Relaxed structures from a DFT study of Ag on Zn's site next to Na on Zn's site in ZnO (P63mc)

They can include metastable forms and reference structures, such as a clean host or a free molecule. Learned potentials proposed many of the starting structures, and made any amorphous part.

A periodic cell (AgNaO150Zn148, net moment 2 μB), relaxed in HSE06:
300
Lattice="16.2469 0 0 -8.1234 14.0702 0 0 0 15.663" pbc="T T T"
Zn -1.636 4.713 0
Zn 4.884 4.713 0
Zn -3.249 7.493 0
Zn 6.497 7.494 0
Zn 9.748 7.474 0.005
Zn -4.868 10.239 0.028
Zn 8.118 10.24 0.028
Zn -1.621 10.314 0.004
Zn 4.87 10.315 0.004
Zn -3.207 13.166 0.017
Zn 6.455 13.167 0.017
O -0.168 1.968 1.903
O 3.416 1.968 1.903
O 6.536 1.871 1.975
O 9.748 1.871 1.978
O 12.959 1.871 1.975
O -1.649 4.722 1.978
O 1.624 4.697 1.974
O 4.897 4.722 1.978
O 8.127 4.684 1.98
O 11.368 4.684 1.98
O -3.251 7.494 1.982
O 0.001 7.512 1.982
O 3.248 7.512 1.982
O 6.5 7.494 1.982
O 9.748 7.488 1.987
O -4.854 10.252 1.994
O -1.623 10.317 1.988
O 1.624 10.32 1.982
O 4.872 10.317 1.988
O 8.103 10.253 1.994
O -6.499 12.853 1.999
O -3.249 13.122 1.987
O 0.002 13.125 1.981
O 3.247 13.125 1.981
O 6.498 13.122 1.987
Zn 8.135 0.932 2.612
Zn 11.361 0.932 2.612
Na 1.624 0.951 2.617
Zn 4.887 0.958 2.607
Zn 14.608 0.958 2.608
Zn 6.494 3.745 2.597
Zn 9.748 3.745 2.605
Zn 13.001 3.745 2.597
Zn -0.017 3.758 2.595
Zn 3.265 3.758 2.595
Zn -1.62 6.574 2.614
Zn 1.624 6.563 2.602
Zn 4.869 6.574 2.614
Zn 8.12 6.553 2.61
Zn 11.376 6.553 2.61
Zn -3.221 9.349 2.63
Zn 6.471 9.349 2.629
Zn 0.006 9.38 2.612
Zn 3.243 9.38 2.612
Zn 9.748 9.355 2.629
Zn -4.806 12.11 2.645
Zn 8.055 12.11 2.645
Zn -1.615 12.192 2.618
Zn 1.624 12.19 2.612
Zn 4.864 12.192 2.618
O 4.881 0.933 4.598
O 8.127 0.932 4.597
O 11.368 0.932 4.597
O 14.614 0.933 4.598
O 6.5 3.749 4.587
O 9.748 3.748 4.591
O 12.995 3.749 4.587
O -0.005 3.754 4.59
O 3.254 3.754 4.59
O -1.625 6.571 4.599
O 1.624 6.569 4.589
O 4.874 6.571 4.598
O 8.122 6.563 4.596
O 11.373 6.563 4.596
O -3.245 9.375 4.61
O 0 9.382 4.596
O 3.248 9.383 4.596
O 6.494 9.375 4.61
O 9.748 9.373 4.61
O -4.869 12.175 4.611
O -1.627 12.192 4.6
O 1.624 12.192 4.596
O 4.875 12.192 4.6
O 8.118 12.175 4.611
O 1.624 0.924 4.812
Zn 0.001 1.875 5.231
Zn 3.248 1.875 5.231
Zn 6.5 1.875 5.213
Zn 9.748 1.875 5.219
Zn 12.995 1.875 5.213
Zn -1.625 4.687 5.208
Zn 1.624 4.683 5.201
Zn 4.874 4.688 5.208
Zn 8.122 4.684 5.213
Zn 11.373 4.684 5.213
Zn -3.25 7.495 5.227
Zn 0.003 7.503 5.216
Zn 3.246 7.503 5.216
Zn 6.499 7.495 5.227
Zn 9.748 7.492 5.225
Zn -4.872 10.302 5.242
Zn -1.622 10.317 5.228
Zn 1.624 10.318 5.222
Zn 4.87 10.317 5.227
Zn 8.121 10.302 5.242
Zn -3.251 13.138 5.228
Zn 0 13.13 5.223
Zn 3.249 13.131 5.223
Zn 6.5 13.138 5.228
Zn -6.499 13.125 5.255
O -0.023 1.888 7.236
O 3.271 1.888 7.236
O 6.507 1.876 7.2
O 9.748 1.876 7.204
O 12.988 1.876 7.2
O -1.633 4.698 7.196
O 1.624 4.698 7.192
O 4.881 4.698 7.196
O 8.126 4.69 7.2
O 11.37 4.69 7.2
O -3.253 7.504 7.211
O -0.001 7.509 7.202
O 3.25 7.509 7.202
O 6.502 7.504 7.21
O 9.748 7.501 7.21
O -4.872 10.311 7.224
O -1.624 10.317 7.212
O 1.624 10.319 7.207
O 4.873 10.317 7.212
O 8.121 10.311 7.224
O -3.249 13.126 7.215
O 0.001 13.13 7.208
O 3.248 13.13 7.208
O 6.498 13.126 7.215
O -6.499 13.101 7.253
Zn 1.624 0.94 7.779
Zn 4.884 0.938 7.826
Zn 8.126 0.937 7.827
Zn 11.37 0.938 7.827
Zn 14.611 0.938 7.826
Zn -0.003 3.766 7.814
Zn 3.251 3.766 7.815
Zn 6.499 3.752 7.818
Zn 9.748 3.751 7.825
Zn 12.997 3.752 7.818
Zn -1.624 6.568 7.823
Zn 1.624 6.569 7.818
Zn 4.872 6.568 7.823
Zn 8.123 6.561 7.829
Zn 11.372 6.561 7.829
Zn -3.244 9.375 7.836
Zn 0.002 9.38 7.831
Zn 3.247 9.38 7.831
Zn 6.493 9.375 7.836
Zn 9.748 9.373 7.837
Zn -1.622 12.193 7.832
Zn 1.624 12.194 7.832
Zn 4.87 12.193 7.832
Zn -4.868 12.187 7.85
Zn 8.116 12.187 7.851
O 1.624 0.944 9.796
O 4.887 0.936 9.813
O 8.126 0.937 9.813
O 11.369 0.937 9.813
O 14.609 0.936 9.813
O -0.004 3.772 9.801
O 3.252 3.772 9.801
O 6.502 3.755 9.805
O 9.748 3.752 9.811
O 12.993 3.755 9.805
O -1.626 6.575 9.808
O 1.624 6.579 9.803
O 4.874 6.575 9.808
O 8.123 6.565 9.816
O 11.372 6.565 9.815
O -3.248 9.381 9.822
O 0 9.385 9.816
O 3.249 9.385 9.816
O 6.497 9.381 9.822
O 9.748 9.375 9.825
O -4.872 12.193 9.843
O -1.621 12.193 9.819
O 1.624 12.195 9.818
O 4.87 12.193 9.819
O 8.121 12.193 9.843
Zn -0.007 1.89 10.389
Zn 3.255 1.89 10.389
Zn 6.505 1.883 10.431
Zn 9.748 1.878 10.436
Zn 12.99 1.883 10.431
Zn -1.631 4.697 10.425
Zn 1.624 4.702 10.419
Zn 4.879 4.697 10.425
Zn 8.124 4.688 10.436
Zn 11.372 4.688 10.436
Zn -3.25 7.501 10.437
Zn 0 7.506 10.434
Zn 3.249 7.506 10.434
Zn 6.499 7.502 10.437
Zn 9.748 7.496 10.441
Zn -4.874 10.31 10.439
Zn -1.622 10.318 10.441
Zn 1.624 10.319 10.44
Zn 4.871 10.318 10.441
Zn 8.123 10.31 10.439
Zn -3.24 13.137 10.434
Zn 0.002 13.135 10.439
Zn 3.247 13.135 10.439
Zn 6.489 13.137 10.433
Zn -6.499 13.151 10.424
O -0.024 1.903 12.375
O 3.272 1.903 12.375
O 6.506 1.882 12.416
O 9.748 1.876 12.422
O 12.989 1.882 12.416
O -1.64 4.705 12.406
O 1.624 4.707 12.4
O 4.889 4.705 12.406
O 8.126 4.69 12.421
O 11.369 4.69 12.421
O -3.255 7.507 12.422
O -0.002 7.511 12.42
O 3.25 7.511 12.42
O 6.504 7.508 12.422
O 9.748 7.5 12.428
O -4.879 10.315 12.432
O -1.626 10.322 12.428
O 1.624 10.321 12.426
O 4.875 10.322 12.428
O 8.127 10.316 12.432
O -3.249 13.133 12.427
O -0.001 13.133 12.426
O 3.25 13.133 12.426
O 6.498 13.133 12.427
O -6.499 13.158 12.443
Zn 8.123 0.942 13.047
Zn 11.372 0.942 13.047
Zn 1.624 1.016 12.972
Zn 4.875 0.953 13.023
Zn 14.621 0.953 13.023
Zn -0.005 3.776 13.018
Zn 3.254 3.776 13.018
Zn 6.497 3.756 13.045
Zn 9.748 3.751 13.047
Zn 12.998 3.756 13.045
Zn -1.625 6.572 13.043
Zn 1.624 6.573 13.046
Zn 4.874 6.572 13.043
Zn 8.121 6.561 13.048
Zn 11.374 6.561 13.048
Zn -3.245 9.377 13.046
Zn 0.001 9.382 13.049
Zn 3.248 9.382 13.049
Zn 6.494 9.377 13.046
Zn -4.872 12.195 12.991
Zn -1.621 12.196 13.048
Zn 1.624 12.196 13.047
Zn 4.869 12.196 13.048
Zn 8.121 12.195 12.99
Zn 9.748 9.368 13.051
O 1.623 1.184 14.931
O 4.878 0.932 15.003
O 8.122 0.934 15.031
O 11.373 0.934 15.031
O 14.617 0.932 15.003
O 9.748 3.748 15.032
O -0.017 3.828 14.99
O 3.265 3.827 14.991
O 6.497 3.752 15.029
O 12.998 3.752 15.029
O -1.627 6.586 15.025
O 1.624 6.59 15.029
O 4.876 6.586 15.025
O 8.121 6.56 15.034
O 11.375 6.56 15.034
O -3.241 9.372 15.032
O -0.001 9.389 15.034
O 3.25 9.389 15.034
O 6.49 9.373 15.032
O 9.748 9.36 15.041
O -4.808 12.118 15.018
O 8.057 12.12 15.017
O -1.629 12.193 15.038
O 1.624 12.195 15.033
O 4.878 12.193 15.038
Zn -0.048 1.965 15.648
Zn 3.295 1.965 15.648
Zn 1.624 4.705 15.65
Ag -6.498 13.234 15.627
Zn 6.497 1.879 15.66
Zn 9.747 1.873 15.658
Zn 12.998 1.879 15.66
Zn 8.122 4.68 15.661
Zn 11.373 4.681 15.661
Zn -0.001 7.51 15.659
Zn 3.249 7.51 15.659
Zn 1.624 10.319 15.66
Zn 0.006 13.135 15.661
Zn 3.243 13.135 15.66

A periodic cell (AgNaO150Zn148, charge -1, net moment 1 μB), relaxed in HSE06:
300
Lattice="16.2469 0 0 -8.1234 14.0702 0 0 0 15.663" pbc="T T T"
Zn 8.124 4.693 -0.001
Zn 11.371 4.693 -0.001
Zn -3.252 7.503 0
Zn 6.5 7.503 0
Zn 9.747 7.511 0.003
Zn -4.867 10.32 0.006
Zn 8.115 10.32 0.006
Zn 0.012 13.141 0
Zn 3.236 13.141 0
Zn -3.215 13.15 0.003
Zn 6.463 13.15 0.003
Ag -6.499 13.342 0.138
O -0.155 1.949 1.888
O 3.403 1.949 1.888
O 6.537 1.873 1.977
O 9.747 1.876 1.983
O 12.958 1.873 1.977
O -1.644 4.711 1.979
O 1.624 4.687 1.971
O 4.892 4.711 1.979
O 8.127 4.686 1.983
O 11.368 4.686 1.983
O -3.244 7.481 1.984
O 0.003 7.503 1.983
O 3.245 7.503 1.983
O 6.492 7.481 1.984
O 9.747 7.488 1.988
O -4.84 10.238 1.989
O 8.088 10.238 1.989
O -1.614 10.311 1.987
O 1.624 10.316 1.983
O 4.862 10.311 1.987
O -3.232 13.119 1.996
O 0.01 13.128 1.987
O 3.238 13.128 1.987
O 6.48 13.119 1.996
O -6.499 12.793 2.094
Na 1.624 0.915 2.64
Zn 4.883 0.949 2.592
Zn 8.134 0.932 2.611
Zn 11.361 0.932 2.611
Zn 14.612 0.949 2.592
Zn -0.013 3.737 2.582
Zn 3.261 3.737 2.582
Zn 6.495 3.745 2.596
Zn 9.747 3.749 2.606
Zn 13 3.745 2.596
Zn -1.617 6.563 2.612
Zn 1.624 6.551 2.599
Zn 4.865 6.563 2.612
Zn 8.122 6.559 2.607
Zn 11.373 6.559 2.607
Zn -3.218 9.343 2.617
Zn 6.466 9.343 2.617
Zn 0.006 9.374 2.609
Zn 3.242 9.374 2.609
Zn 9.747 9.373 2.605
Zn -4.792 12.098 2.646
Zn 8.04 12.098 2.646
Zn -1.609 12.188 2.612
Zn 1.624 12.186 2.614
Zn 4.857 12.188 2.612
O 4.884 0.933 4.591
O 8.129 0.931 4.599
O 11.366 0.931 4.599
O 14.611 0.933 4.591
O -0.005 3.746 4.583
O 3.253 3.746 4.583
O 6.501 3.749 4.588
O 9.747 3.748 4.595
O 12.993 3.749 4.588
O -1.622 6.563 4.599
O 1.624 6.56 4.589
O 4.87 6.563 4.599
O 8.122 6.561 4.596
O 11.373 6.561 4.596
O -3.238 9.365 4.605
O 0.003 9.375 4.596
O 3.245 9.375 4.596
O 6.486 9.365 4.605
O 9.747 9.369 4.599
O -4.853 12.164 4.628
O -1.617 12.186 4.6
O 1.624 12.187 4.6
O 4.865 12.186 4.6
O 8.101 12.164 4.628
O 1.624 0.918 4.83
Zn -0.003 1.867 5.228
Zn 3.251 1.867 5.229
Zn 6.5 1.873 5.208
Zn 9.747 1.875 5.221
Zn 12.995 1.873 5.208
Zn -1.622 4.68 5.204
Zn 1.624 4.673 5.194
Zn 4.87 4.68 5.204
Zn 8.122 4.684 5.214
Zn 11.373 4.684 5.214
Zn -3.247 7.491 5.224
Zn 0.003 7.497 5.216
Zn 3.245 7.497 5.216
Zn 6.495 7.491 5.224
Zn 9.747 7.495 5.218
Zn -4.87 10.291 5.232
Zn -1.621 10.313 5.223
Zn 1.624 10.313 5.223
Zn 4.869 10.313 5.223
Zn 8.118 10.291 5.232
Zn -6.499 13.105 5.228
Zn -3.243 13.135 5.22
Zn 0.002 13.129 5.222
Zn 3.246 13.129 5.222
Zn 6.492 13.135 5.22
O -0.026 1.886 7.233
O 3.274 1.886 7.233
O 6.51 1.877 7.196
O 9.747 1.877 7.206
O 12.985 1.877 7.196
O -1.632 4.695 7.193
O 1.624 4.695 7.186
O 4.88 4.695 7.193
O 8.125 4.69 7.202
O 11.37 4.69 7.202
O -3.251 7.5 7.209
O -0.001 7.505 7.202
O 3.249 7.505 7.202
O 6.499 7.5 7.209
O 9.747 7.499 7.206
O -4.871 10.3 7.216
O -1.622 10.313 7.209
O 1.624 10.316 7.209
O 4.87 10.313 7.209
O 8.119 10.3 7.216
O -6.499 13.094 7.235
O -3.242 13.125 7.208
O 0.003 13.129 7.207
O 3.245 13.129 7.207
O 6.49 13.125 7.208
Zn 1.624 0.928 7.762
Zn 4.887 0.934 7.821
Zn 8.125 0.936 7.827
Zn 11.37 0.936 7.827
Zn 14.608 0.934 7.821
Zn -0.002 3.762 7.812
Zn 3.25 3.762 7.812
Zn 6.498 3.751 7.819
Zn 9.747 3.752 7.828
Zn 12.997 3.751 7.819
Zn -1.624 6.564 7.824
Zn 1.624 6.564 7.819
Zn 4.872 6.564 7.824
Zn 8.124 6.563 7.831
Zn 11.371 6.563 7.831
Zn -3.244 9.373 7.836
Zn 0.001 9.377 7.833
Zn 3.247 9.377 7.833
Zn 6.492 9.373 7.836
Zn 9.747 9.374 7.837
Zn -4.867 12.183 7.829
Zn -1.621 12.189 7.83
Zn 1.624 12.191 7.834
Zn 4.869 12.189 7.83
Zn 8.115 12.183 7.829
O 1.624 0.938 9.779
O 4.892 0.934 9.803
O 8.127 0.937 9.811
O 11.367 0.937 9.811
O 14.603 0.934 9.803
O -0.004 3.772 9.796
O 3.252 3.772 9.796
O 6.503 3.756 9.804
O 9.747 3.754 9.814
O 12.992 3.756 9.804
O -1.627 6.574 9.809
O 1.624 6.576 9.804
O 4.875 6.574 9.809
O 8.124 6.568 9.816
O 11.37 6.568 9.816
O -3.248 9.381 9.82
O 0 9.382 9.817
O 3.248 9.382 9.817
O 6.496 9.381 9.82
O 9.747 9.379 9.82
O -4.868 12.19 9.815
O -1.619 12.191 9.813
O 1.624 12.193 9.818
O 4.867 12.191 9.813
O 8.116 12.19 9.815
Zn -0.006 1.882 10.376
Zn 3.254 1.882 10.376
Zn 6.503 1.88 10.433
Zn 9.747 1.878 10.439
Zn 12.992 1.88 10.433
Zn -1.63 4.695 10.428
Zn 1.624 4.697 10.421
Zn 4.878 4.695 10.428
Zn 8.123 4.692 10.439
Zn 11.372 4.692 10.439
Zn -3.251 7.506 10.442
Zn -0.001 7.505 10.438
Zn 3.249 7.505 10.438
Zn 6.499 7.506 10.442
Zn 9.747 7.507 10.447
Zn -4.875 10.32 10.446
Zn -1.625 10.32 10.446
Zn 1.624 10.319 10.444
Zn 4.873 10.32 10.446
Zn 8.123 10.32 10.446
Zn -6.499 13.135 10.414
Zn -3.247 13.132 10.432
Zn -0.001 13.134 10.441
Zn 3.249 13.134 10.441
Zn 6.495 13.132 10.432
O -0.03 1.9 12.355
O 3.278 1.9 12.355
O 6.51 1.886 12.414
O 9.747 1.881 12.423
O 12.985 1.886 12.414
O -1.639 4.704 12.408
O 1.624 4.702 12.4
O 4.887 4.704 12.408
O 8.126 4.697 12.423
O 11.369 4.697 12.423
O -3.254 7.512 12.424
O -0.001 7.509 12.422
O 3.249 7.509 12.422
O 6.502 7.512 12.424
O 9.747 7.512 12.43
O -4.877 10.324 12.425
O -1.625 10.323 12.428
O 1.624 10.32 12.428
O 4.873 10.323 12.428
O 8.125 10.324 12.425
O -6.499 13.143 12.405
O -3.244 13.136 12.409
O 0.001 13.135 12.424
O 3.247 13.135 12.424
O 6.492 13.136 12.409
Zn 1.624 0.981 12.931
Zn 4.874 0.945 13.021
Zn 8.123 0.941 13.05
Zn 11.372 0.941 13.05
Zn 14.621 0.945 13.021
Zn -0.004 3.761 13.018
Zn 3.252 3.761 13.018
Zn 6.498 3.758 13.047
Zn 9.747 3.756 13.049
Zn 12.997 3.758 13.047
Zn -1.628 6.572 13.047
Zn 1.624 6.568 13.049
Zn 4.876 6.572 13.047
Zn 8.123 6.572 13.053
Zn 11.372 6.572 13.053
Zn -3.255 9.39 13.056
Zn -0.003 9.383 13.054
Zn 3.251 9.383 13.054
Zn 6.503 9.39 13.056
Zn 9.747 9.392 13.06
Zn -4.878 12.21 13.06
Zn -1.63 12.201 13.056
Zn 1.624 12.197 13.05
Zn 4.878 12.201 13.056
Zn 8.126 12.21 13.06
O 1.624 1.189 14.86
O 4.897 0.941 14.997
O 8.13 0.942 15.032
O 11.365 0.942 15.032
O 14.598 0.941 14.997
O -0.018 3.818 14.989
O 3.266 3.818 14.989
O 6.504 3.759 15.031
O 9.747 3.756 15.033
O 12.991 3.759 15.031
O -1.629 6.58 15.028
O 1.624 6.581 15.031
O 4.877 6.58 15.028
O 8.126 6.568 15.037
O 11.369 6.568 15.037
O -3.238 9.368 15.036
O 0.001 9.382 15.037
O 3.247 9.382 15.037
O 6.486 9.368 15.036
O 9.747 9.384 15.044
O -4.747 12.148 15.013
O 7.995 12.148 15.013
O -1.592 12.194 15.038
O 1.624 12.193 15.034
O 4.84 12.194 15.038
Zn -0.036 1.933 15.623
Zn 3.284 1.933 15.623
Zn 1.624 4.692 15.644
Zn 6.499 1.881 15.659
Zn 9.747 1.882 15.661
Zn 12.996 1.881 15.659
Zn -1.634 4.706 15.661
Zn 4.882 4.706 15.661
Zn -0.002 7.506 15.658
Zn 3.25 7.506 15.658
Zn -1.627 10.322 15.66
Zn 1.624 10.319 15.658
Zn 4.875 10.322 15.66

A periodic cell (AgNaO150Zn148, charge -2), relaxed in HSE06:
300
Lattice="16.2469 0 0 -8.1234 14.0702 0 0 0 15.663" pbc="T T T"
Zn 6.491 1.873 0.004
Zn 9.748 1.88 0.007
Zn 13.004 1.873 0.004
Zn -1.633 4.701 0.008
Zn 4.882 4.701 0.008
Zn 8.124 4.688 0.009
Zn 11.371 4.688 0.009
Zn -3.25 7.495 0.007
Zn -0.003 7.505 0.001
Zn 3.251 7.505 0.001
Zn 6.499 7.495 0.007
Zn 9.748 7.508 0.008
Zn 1.624 10.321 0.001
Zn 0.009 13.141 0.007
Zn 3.24 13.141 0.007
Ag -6.499 13.226 0.189
O -0.201 1.999 1.904
O 3.449 1.999 1.904
O 6.548 1.879 1.986
O 9.748 1.881 1.992
O 12.948 1.879 1.986
O -1.66 4.737 1.989
O 1.624 4.701 1.981
O 4.909 4.737 1.989
O 8.13 4.693 1.993
O 11.365 4.693 1.993
O -3.252 7.496 1.993
O 0.002 7.511 1.99
O 3.247 7.511 1.99
O 6.5 7.496 1.993
O 9.748 7.501 1.994
O -4.847 10.266 1.983
O -1.615 10.315 1.988
O 1.624 10.318 1.99
O 4.863 10.315 1.988
O 8.095 10.266 1.983
O -3.22 13.126 1.991
O 0.014 13.131 1.995
O 3.235 13.131 1.995
O 6.468 13.126 1.991
O -6.499 12.96 2.399
Zn 4.885 0.944 2.594
Zn 8.136 0.933 2.619
Zn 11.36 0.933 2.619
Zn 14.61 0.944 2.594
Na 1.624 1.019 2.614
Zn 6.495 3.747 2.602
Zn 13 3.747 2.602
Zn -0.025 3.772 2.593
Zn 3.274 3.772 2.593
Zn 9.748 3.752 2.615
Zn -1.625 6.584 2.621
Zn 1.624 6.563 2.606
Zn 4.874 6.584 2.621
Zn 8.125 6.568 2.612
Zn 11.37 6.568 2.612
Zn -3.234 9.367 2.614
Zn 0.003 9.382 2.612
Zn 3.246 9.382 2.612
Zn 6.482 9.367 2.614
Zn 9.748 9.399 2.603
Zn -4.826 12.147 2.641
Zn 8.074 12.147 2.641
Zn -1.614 12.193 2.611
Zn 1.624 12.188 2.62
Zn 4.863 12.193 2.611
O 4.894 0.939 4.598
O 8.134 0.936 4.607
O 11.362 0.936 4.607
O 14.601 0.939 4.598
O -0.01 3.768 4.593
O 3.259 3.768 4.593
O 6.504 3.755 4.596
O 9.748 3.752 4.604
O 12.991 3.755 4.596
O -1.622 6.571 4.608
O 1.624 6.569 4.597
O 4.871 6.571 4.608
O 8.122 6.562 4.602
O 11.373 6.562 4.602
O -3.234 9.362 4.604
O 0.004 9.378 4.601
O 3.244 9.378 4.601
O 6.483 9.362 4.604
O 9.748 9.368 4.6
O -1.603 12.189 4.602
O 1.624 12.188 4.606
O 4.852 12.189 4.602
O -4.81 12.151 4.664
O 8.058 12.151 4.664
O 1.624 0.965 4.843
Zn -6.499 13.119 5.075
Zn -0.013 1.88 5.223
Zn 3.261 1.88 5.223
Zn 6.503 1.878 5.214
Zn 9.748 1.879 5.231
Zn 12.992 1.878 5.214
Zn -1.628 4.69 5.216
Zn 1.624 4.68 5.204
Zn 4.876 4.69 5.216
Zn 8.123 4.689 5.223
Zn 11.373 4.689 5.223
Zn -3.249 7.496 5.228
Zn 0.003 7.503 5.223
Zn 3.245 7.503 5.223
Zn 6.498 7.496 5.228
Zn 9.748 7.5 5.218
Zn -4.868 10.294 5.232
Zn -1.624 10.317 5.22
Zn 1.624 10.315 5.228
Zn 4.872 10.317 5.22
Zn 8.117 10.294 5.232
Zn -3.232 13.14 5.227
Zn 0.005 13.132 5.227
Zn 3.243 13.132 5.227
Zn 6.48 13.14 5.227
O -0.034 1.896 7.23
O 3.282 1.896 7.23
O 6.515 1.882 7.203
O 9.748 1.879 7.217
O 12.98 1.882 7.203
O -1.634 4.698 7.205
O 1.624 4.699 7.197
O 4.882 4.698 7.205
O 8.126 4.69 7.21
O 11.369 4.69 7.21
O -3.25 7.498 7.214
O 0 7.507 7.211
O 3.248 7.507 7.211
O 6.498 7.498 7.214
O 9.748 7.492 7.206
O -4.868 10.292 7.22
O -1.618 10.313 7.208
O 1.624 10.317 7.215
O 4.866 10.313 7.208
O 8.116 10.292 7.22
O -6.499 13.098 7.165
O -3.229 13.133 7.218
O 0.007 13.132 7.214
O 3.241 13.132 7.214
O 6.478 13.133 7.218
Zn 1.624 0.918 7.712
Zn 4.886 0.94 7.823
Zn 8.125 0.937 7.836
Zn 11.371 0.937 7.836
Zn 14.609 0.94 7.823
Zn -0.001 3.761 7.822
Zn 3.249 3.761 7.822
Zn 6.498 3.752 7.829
Zn 9.748 3.754 7.838
Zn 12.997 3.752 7.829
Zn -1.624 6.566 7.835
Zn 1.624 6.565 7.831
Zn 4.872 6.566 7.835
Zn 8.123 6.565 7.837
Zn 11.372 6.565 7.837
Zn -3.242 9.375 7.835
Zn 0.001 9.379 7.84
Zn 3.248 9.379 7.84
Zn 6.49 9.375 7.835
Zn 9.748 9.371 7.828
Zn -4.883 12.195 7.784
Zn -1.619 12.189 7.832
Zn 1.624 12.192 7.843
Zn 4.868 12.189 7.832
Zn 8.131 12.195 7.784
O 1.624 0.938 9.742
O 4.889 0.94 9.803
O 8.127 0.937 9.82
O 11.368 0.937 9.82
O 14.606 0.94 9.803
O -0.002 3.769 9.805
O 3.251 3.769 9.805
O 6.503 3.755 9.814
O 9.748 3.753 9.823
O 12.993 3.755 9.814
O -1.625 6.57 9.819
O 1.624 6.575 9.815
O 4.873 6.57 9.819
O 8.123 6.565 9.821
O 11.372 6.565 9.821
O -3.24 9.376 9.816
O 0.002 9.381 9.824
O 3.247 9.381 9.824
O 6.489 9.376 9.816
O 9.748 9.368 9.807
O -4.87 12.19 9.782
O -1.613 12.187 9.813
O 1.624 12.193 9.826
O 4.862 12.187 9.813
O 8.119 12.19 9.782
Zn 0.008 1.871 10.384
Zn 3.24 1.871 10.384
Zn 6.498 1.878 10.443
Zn 9.748 1.876 10.449
Zn 12.997 1.878 10.443
Zn -1.626 4.69 10.44
Zn 1.624 4.692 10.435
Zn 4.874 4.69 10.44
Zn 8.122 4.691 10.45
Zn 11.374 4.691 10.45
Zn -3.25 7.506 10.45
Zn 0 7.504 10.449
Zn 3.249 7.504 10.449
Zn 6.499 7.506 10.45
Zn -4.876 10.322 10.418
Zn 8.125 10.322 10.418
Zn -6.499 13.141 10.392
Zn -3.253 13.13 10.411
Zn 6.501 13.13 10.411
Zn 9.748 7.506 10.452
Zn -1.626 10.32 10.454
Zn 1.624 10.319 10.454
Zn 4.874 10.32 10.454
Zn -0.003 13.132 10.452
Zn 3.252 13.132 10.452
O -0.019 1.888 12.36
O 3.268 1.888 12.36
O 6.509 1.884 12.421
O 9.748 1.878 12.431
O 12.986 1.884 12.421
O -1.634 4.698 12.417
O 1.624 4.698 12.411
O 4.883 4.698 12.417
O 8.124 4.692 12.432
O 11.371 4.692 12.432
O -3.251 7.505 12.429
O 0 7.508 12.431
O 3.248 7.508 12.431
O 6.5 7.505 12.429
O 9.748 7.5 12.432
O -4.879 10.303 12.389
O -1.626 10.321 12.433
O 1.624 10.318 12.436
O 4.875 10.321 12.433
O 8.127 10.303 12.389
O -6.499 13.141 12.375
O -3.236 13.14 12.381
O 0.001 13.133 12.431
O 3.248 13.133 12.431
O 6.485 13.14 12.381
Zn 4.865 0.936 13.025
Zn 14.631 0.936 13.025
Zn 1.624 0.953 13.01
Zn 0.001 3.742 13.036
Zn 3.248 3.742 13.036
Zn -4.879 12.201 13.029
Zn 8.128 12.201 13.029
Zn 8.12 0.938 13.059
Zn 11.376 0.938 13.059
Zn 6.494 3.753 13.058
Zn 9.748 3.753 13.058
Zn 13.001 3.753 13.058
Zn -1.626 6.567 13.057
Zn 1.624 6.561 13.062
Zn 4.875 6.567 13.057
Zn 8.122 6.57 13.061
Zn 11.374 6.57 13.061
Zn -3.264 9.392 13.061
Zn -0.006 9.384 13.064
Zn 3.254 9.384 13.064
Zn 6.512 9.392 13.061
Zn 9.748 9.392 13.05
Zn -1.643 12.204 13.065
Zn 1.624 12.197 13.06
Zn 4.891 12.204 13.065
O 1.624 1.24 14.908
O -4.664 12.073 14.931
O 7.913 12.073 14.931
O 4.901 0.937 14.998
O 8.131 0.944 15.04
O 11.364 0.944 15.04
O 14.595 0.937 14.998
O -0.026 3.824 15.001
O 3.274 3.824 15.001
O 6.506 3.755 15.041
O 9.748 3.754 15.041
O 12.989 3.755 15.041
O -1.627 6.576 15.036
O 1.624 6.58 15.042
O 4.875 6.576 15.036
O 8.126 6.559 15.044
O 11.369 6.559 15.044
O -3.227 9.344 15.036
O 6.475 9.344 15.036
O 0.002 9.382 15.045
O 3.247 9.382 15.045
O 9.748 9.366 15.033
O -1.582 12.196 15.041
O 1.624 12.195 15.042
O 4.83 12.196 15.041
Zn -0.025 1.913 15.646
Zn 3.274 1.913 15.646
Zn 1.624 4.678 15.647
Zn -4.867 10.315 15.66
Zn -1.637 10.327 15.657
Zn 4.885 10.327 15.657
Zn 8.116 10.315 15.66
Zn -3.247 13.138 15.659
Zn 6.496 13.138 15.659
